## Ir2Si–silicon(111) interface, with interfacial Sr
r2SCAN with HSE06 band edges results
remark: this method failed its lab check
Ec − EF at the interface: 0.72 eV
EF − Ev at the interface: 0.40 eV